ZrCl<sub>4</sub> on fluorinated tetragonal (anatase) TiO<sub>2</sub>(001) with terminal F at 4.7 nm⁻², molecular adsorbate, areal density 0.78 nm⁻² by r2SCAN+rVV10 (remark: the real surface's reconstruction is left out) → shortest bond from adsorbate Cl to surface Ti 2.42 Å, shortest bond from adsorbate Zr to surface O 2.11 Å, largest change in Zr-Cl bond length on adsorption 0.312 Å
SiHCl3 adsorbed on bare TiN(111), ending in Ti, coverage 1.08 per nm², intact by rev-vdW-DF2 (remark: at best metastable, as a reacted form is lower in r2SCAN+rVV10) → shortest bond from adsorbate Cl to surface Ti 2.56 Å